Simulation summary

crystal, symmetry, method, bulk modulus B [GPa]
Mg8Cd16Zn7CoSe32, I-4, r²SCAN+rVV10, 56
V2WRe, Fm-3m, r2SCAN, 284
Zn2SiO4, I-42d, r²SCAN+rVV10, 151
Sr3LaV3O10, P4/mmm, r2SCAN, 172
Al5As3Se3, Pmm2, r2SCAN, 53
Rh2HfSn, I4/mmm, r2SCAN, 197
CaTiMo(AsO4)3, R3c, r²SCAN+U, 111
Sc3Ir2Cu, P-3m1, r2SCAN, 148
CuAlTeSe, I212121, r²SCAN+rVV10, 65
Bi3Se2S2, C2/m, r²SCAN+rVV10, 38
Ca3MgO4, Cmmm, r2SCAN, 125
SnSe2 (tin(IV) selenide), I-42d, r²SCAN+rVV10, 19